| Crystal | Symmetry | Case | Method | Remark | Result |
|---|---|---|---|---|---|
| additional cobalt atom in the amorphous Zr₂Al₂O₇ matrix | - | q = 0, mean over supercells | HSE06 on r2SCAN geometries | not checked against measurements; a learned potential made the glass; charge or spin leaves the guest in some cells; a lower path may be missing | barrier to diffuse 10 Å from its lowest-energy site 1.89 eV |
| gas-to-solid reaction forming one MoSi₂(s) from Mo(CO)₆(g) and 2 SiH₃N(CH₃)₂(g), with 2 CH₃NCH₂(g), 6 CO(g) and 4 H₂(g) as by-products | - | - | CCSD(T) with measured sublimation enthalpies and rev-vdW-DF2's formation energy of the solid | - | reaction enthalpy ΔH at T = 298 K 3.32 eV |
| hafnon (HfO₄Si) | - | vanadium atom occupying a Hf lattice site, spin-polarized, total moment 1 μB at charge state 0 and 2 μB at charge state -1 | HSE | such energies were too low in their lab check | E_em for electron capture at q = 0 (vertical, if radiative) 3.39 eV; vertical optical ionization energy, electron to the conduction band, initial charge state -1 5.84 eV; vertical transition energy for radiative hole capture, initial charge state -1 1.40 eV; E_opt (vertical), hole photoionization to the valence band from charge 0 3.85 eV |
| GaN | - | B–Cd defect pair (B_Ga–Cd_Ga), charge 0, spin 1/2, about C1 symmetry, nucleus: Ga with 4 N at 1.93 to 2.03 Å, 2.03 Å from the atom with the most spin | r2SCAN on HSE06 geometries | the isotropic part lacks core polarization; in a test radical the isotropic part was over 25% off the all-electron value | isotropic hf interaction constant a of ⁶⁹Ga -85.1 MHz; ⁶⁹Ga anisotropic hyperfine parameter b (A∥ = a + 2b) 1.64 MHz |
| pristine Al-O bond near the interface of amorphous Al₂O₃ on one-layer WSe₂ | - | 1.8 Å into the amorphous Al2O3 from interface 1, total charge 0, reaction: among the atoms of Al-O + HF, a step that breaks Al-O and O-H and forms Al-F and O-H | r2SCAN+rVV10 | one path at one site in one model; may include a change elsewhere in the stack; not checked against measurements | reaction energy, ΔE 0.57 eV |
| quartz (O₂Si) | P3₂21 | F–Hf defect pair (F_O–Hf_Si), spin magnetic moments of 1 and 0 μB in charge states 0 and -1, respectively, metastable in charge state 0 | r2SCAN + one-dimensional multiphonon theory with HSE06 coupling | one charge is never the lowest (negative U); it has rearranged away from the named sites; one vibration describes it poorly; depends on where the coupling is taken; such values missed their lab check badly, and real capture can be far faster | σ_n (direct multiphonon, 300 K, q = 0) 3.7e-14 cm² |
| the reaction CCHCHCC* → CHCHC* + C2* on Al-terminated D023-ZrAl3(110) | - | - | harmonic transition-state theory on rev-vdW-DF2 | this method missed its lab check on barriers | log10 of the forward rate coefficient in s⁻¹ at 200 °C -2.4; log10 of the forward rate coefficient in s⁻¹ at 300 °C 0.2; log10 of the forward rate coefficient in s⁻¹ at 400 °C 2.0; log₁₀(k_−1/s⁻¹), reverse step, per site with θ = 1 for each reacting adsorbate, T = 300 °C 3.8 |
| amorphous In-Ga-Zn oxide (In:Ga:Zn = 1:4:1) | - | Ga atom (neighbours O at 1.83, 1.83, 1.86 and 1.97 Å; nearest metal Zn at 3.08 Å; 2.37 Å from the defect) at interstitial H (charge +1; as a hydroxyl; nearest metals Ga at 2.4 Å, Ga at 2.4 Å, Ga at 2.7 Å, In at 3.1 Å and Ga at 3.1 Å) | r2SCAN ΔSCF | not checked against measurements; a learned potential made the glass; without the cell's charged background, about 0.2 eV higher per unit of positive charge | Ga 2p core-level shift (CLS) from the mean Ga binding energy in the pristine film 0.37 eV |
| interstitial H in amorphous In-Ga-Zn oxide (In:Ga:Zn = 3:1:1) | - | mean over samples, Fermi level at the conduction band minimum, against ½H2 | DD-PBE0 | a learned potential made the glass; the activation energy is too high, to judge by measurements | formation energy of the most stable site plus percolation barrier for migration, charge +1 0.32 eV |
| Nb substituting for one Ir atom in the outermost plane of stepped Ir(211) | - | - | RPBE on rescaled rev-vdW-DF2 geometries | the same calculation in rev-vdW-DF2 missed its lab check on pure metals | substitution energy of Nb for Ir relative to bulk Nb and bulk Ir -1.61 eV; segregation energy relative to the equivalent site 4.6 Å below the surface (negative if this site is favored) 0.19 eV |
| zinc-blende AlAs | F-43m | C on As's site next to O on As's site, charge 0, Cs symmetry, atom: the defect's O, with 3 Al as neighbours | r²SCAN | further local modes may be missing | Einstein wavenumber ν̃_E in the stiffest direction with the remaining atoms held fixed 421 cm-1; Einstein wavenumber along the intermediate principal axis (all other atoms fixed) 410 cm-1; Einstein-oscillator wavenumber ν̃_E for one atom vibrating along its axis of smallest force constant in an otherwise rigid lattice 309 cm-1 |
| SiCl₃(ads) on Mo₃Si(110) with Si termination and a precoverage of 5.9 Si/nm² | - | periodic surface cell of 1.35 square nanometres | rev-vdW-DF2 | - | net charge of the adsorbed species by Bader analysis -0.45 e; change in work function due to adsorption 0.55 eV; harmonic ν_max of the adsorbate 457 cm-1 |
| CdTe | F4̄3m | isotropic in-plane tensile strain, (110) orientation, out-of-plane lattice spacing optimized | GGA-PBEsol | not checked against measurements; in r2SCAN an instability sets in before the peak | ideal biaxial strength (first maximum of the true stress) 6.70 GPa; biaxial engineering strain at peak stress 16 % |
| unpassivated a-HfO₂ | - | recoil ejection of O from the surface, O atom 2.20 Å below the topmost atom, with 4 O-Hf bonds to the surface, 11.48 eV recoil along the outward surface normal, 1.19 nm² cell, 0 K, single trajectory | r2SCAN molecular dynamics | a learned potential made the glass | magnetic moment from the spin density inside the O's atomic spheres at a simulation time of 48.05 fs 1.19 μB; magnetic moment from the spin density inside the O's atomic spheres at a simulation time of 61.43 fs 1.32 μB; magnetic moment from the spin density inside the O's atomic spheres at a simulation time of 73.87 fs 1.39 μB |
| amorphous InGaZnO₄ quenched at 3 K/ps | - | O atom (of those within 4 Å) whose 1s level changes most at an O vacancy (charge 0) | r²SCAN | such values missed their lab check; a learned potential made the glass; some sites may ionize in a larger cell; some sites include a lasting rearrangement of the glass | mean magnitude of the ¹⁷O quadrupolar coupling constant C_Q over 31 sites 3.93 MHz; lowest absolute value of C_Q(¹⁷O) across 31 sites 1.46 MHz; highest absolute value of C_Q(¹⁷O) across 31 sites 5.67 MHz; 1σ width of the distribution of oxygen-17 quadrupolar coupling (C_Q) magnitudes over 31 sites 1.18 MHz; mean abs(C_Q) of ¹⁷O bonded to 1 In and 2 Ga (5 sites) 5.13 MHz |
| bare Ge(100), with buckled dimers (p(2×2)) | - | O atom (bonded to C and Si, and to Ge of the surface) of intact adsorbed Si(OEt)4, coverage 0.78 per nm² | r2SCAN ΔSCF on r2SCAN+rVV10 geometries | its lab check passed, but had no case like this | BE(O 1s) relative to E_vac of the surface prior to adsorption (single-line experimental calibration) 537.93 eV |
| clean In₀.₅Ga₀.₅As(110) surface | - | Hf atom (bonded to 4 Cl, and to As of the surface) of intact adsorbed HfCl4, surface concentration Γ = 0.69 nm⁻² | r2SCAN on r2SCAN+rVV10 geometries | the alloy is an ordered stand-in; less sure, as electrons probably drifted into a level that the hole pulls down | final-state Bader charge of Hf, including the core-hole charge 2.09 e; gain in QTAIM electron population of the adsorbate due to the core hole (exaggerates the charge transfer) 0.63 |
| In-Ga-Zn oxide (amorphous, 3:2:1 metal atomic ratio) | - | Zn atom (bonded to 4 O at 1.96 to 2.05 Å), quenched sample no. 6, free of defects | r²SCAN | such values missed their lab check; a learned potential made the glass | ⁶⁷Zn quadrupolar coupling constant C_Q 14.2 MHz; η (EFG) 0.24 |
| α-Al₂O₃ | - | Ge–La defect pair (Ge_Al–La_Al), charge 0, spin 1/2, about C1 symmetry, nucleus: O with 3 Al at 1.84 to 1.98 Å, 1 Ge at 2.15 Å and 1 La at 2.82 Å, 2.15 Å from the atom with the most spin | HSE | this charge is never the stable one | a_iso(¹⁷O) -141 MHz; anisotropic part b of the ¹⁷O hyperfine interaction (A∥ = a_iso + 2b) -22.1 MHz; eQV_zz/h at the ¹⁷O nucleus 1.80 MHz; quadrupole asymmetry parameter 0.27; atomic spin population (Voronoi partitioning) 0.137 electrons; net s-electron spin within the atom's projector augmented-wave sphere 0.016 electrons |
| aqueous conversion of [Ca(C6H5O2)(H2O)5]⁺ (pentagonal bipyramidal, singlet, ligand bound by 1 phenolic O and 1 phenolic OH, protonated at coordinated phenolic O) to [Ca(C6H5O2)(H2O)6]⁺ (dodecahedral, singlet, ligand bound by 1 phenolic O and 1 phenolic OH, protonated at coordinated phenolic O) | - | balanced by liquid water; ligand, in any protonation state: catecholate | r2SCAN-D4/SMD//B3LYP-D4 with no outer waters | not checked against measurements | ΔG° at 25 °C 2.1 kJ mol⁻¹ |
| Co impurity in a Σ3 [11̄0](112) symmetric tilt boundary of FCC Cu | - | Cu-site substitution, solute areal density 6.39 nm⁻² | r²SCAN | the solute's site lies off the boundary plane | minimum Co-Cu distance 2.45 angstrom; d_min(Co-Co) 2.53 angstrom; Q_Bader of solute Co 0.18 e; GB expansion along the plane normal, referenced to the clean GB 0.03 angstrom; Co solute magnetic moment 1.87 μB |
| GeSe (amorphous) | - | reaction Ge-Se + H2 → Ge-H + H-Se of one molecule with one Ge-Se bond, attack on Ge bonded to 4 Se, cleaving one 2.4 Å bond to Se that bridges 2 Ge at 94°, site chosen for low product energy | r2SCAN on r2SCAN+rVV10 geometries | barely checked against measurements; a learned potential made the glass; probably about 0.2 eV too low, to judge by coupled cluster on molecules | E_TS (vs. free gas + empty glass) 1.88 eV; E_a (from the molecule's lowest state next to the bond) 1.61 eV |
| pristine (101) facet of anatase TiO₂ | - | C atom (bonded to H, N and 2 C; one of 2 alike) of intact adsorbed SiH3(NiPr2), surface concentration Γ = 0.86 nm⁻² | HSE06 ΔSCF on r2SCAN+rVV10 geometries | its lab check passed, but had no case like this | BE(C 1s) relative to E_vac of the surface prior to adsorption (single-line experimental calibration) 291.16 eV |
| a-In₂O₃ | - | O atom (neighbours In at 2.10 Å (which has 4 O), In at 2.17 Å (5 O), In at 2.24 Å (6 O), In at 2.41 Å (5 O); 2.57 Å from the defect) at an O vacancy (charge +2; the missing O was bonded to 3 In; nearest metals In at 2.2 Å, In at 2.4 Å, In at 2.6 Å, In at 3.0 Å and In at 3.4 Å), broadening width 1 eV, energies corrected to reproduce the experimental peak in ZnO | r2SCAN with half a core hole | such values missed their lab check; a learned potential made the glass | photon energy at which the O K-edge absorption cross section first reaches 0.25 Mb 531.29 eV; O K-edge XAS intensity-weighted average energy (IWAE, 528–548 eV) 537.80 eV; O K-edge XAS peak position (only peak) 533.9 eV |